amorphous In-Zn mixed oxide with a molar In-to-Zn ratio of 1:2, Zn atom (neighbours O at 1.88, 1.90 and 1.90 Å; nearest metal Zn at 2.83 Å; 2.55 Å from the defect) at an O vacancy (charge +2; the missing O was bonded to 3 In and 1 Zn; nearest metals In at 2.3 Å, Zn at 2.5 Å, In at 2.7 Å, In at 3.2 Å and In at 3.3 Å) by LAK ΔSCF on r2SCAN geometries (remark: not checked against measurements; a learned potential made the glass; without the cell's charged background, about 0.2 eV higher per unit of positive charge) => ΔEB(Zn 2p) with respect to the pristine-film Zn average 0.54 eV
am-InGaZnO4, Zn atom (neighbours O at 1.85, 1.91, 1.96 and 2.16 Å; nearest metal Zn at 2.75 Å; 2.4 Å from the defect) at an O vacancy (charge +2; the missing O was bonded to 1 In, 1 Ga and 1 Zn; nearest metals In at 2.1 Å, Ga at 2.3 Å, Zn at 2.4 Å, In at 3.0 Å and In at 3.4 Å) by HSE06 ΔSCF on r2SCAN geometries (remark: not checked against measurements; a learned potential made the glass; without the cell's charged background, about 0.2 eV higher per unit of positive charge) => ΔEB(Zn 2p) with respect to the pristine-film Zn average 0.08 eV
amorphous Ga-Zn mixed oxide with a molar Ga-to-Zn ratio of 1:1, metal with a share of the trapped electrons at an O vacancy (charge 0) by LAK ΔSCF on r2SCAN geometries (remark: not checked against measurements; a learned potential made the glass) => Zn 2p binding energy minus its mean over Zn atoms in the defect-free film, highest of 5 sites where the atom in question is Zn 0.40 eV, intersite spread in the chemical shift of the Zn 2p photoelectron binding energy (1σ, restricted to the 5 sites where that atom is Zn) 0.27 eV
amorphous InGaZnO_x (In/Ga/Zn molar ratio 2/1/2), Zn atom (neighbours O at 1.97, 2.01, 2.03 and 2.10 Å; H at 1.83 Å; nearest metal Zn at 2.85 Å; 1.83 Å from the defect) at interstitial H (charge -1; as H on metal; nearest metals Zn at 1.8 Å, In at 1.9 Å, Zn at 2.4 Å, In at 3.3 Å and Zn at 3.4 Å) by LAK ΔSCF on r2SCAN geometries (remark: not checked against measurements; a learned potential made the glass; usually not the lowest form at this charge; without the cell's charged background, about 0.2 eV higher per unit of positive charge) => ΔEB(Zn 2p) with respect to the pristine-film Zn average -0.75 eV